Computed values

Calculations on cubic perovskite SrNbO3 (uniaxial strain ∥ [110]: -1.5%) with DFT (PBEsol) yield a calculated E_gap of 0.00 eV.
With HSE06 hybrid DFT, we obtain for GaGe2SbS5 (No. 156) a calculated E_gap of 0.60 eV.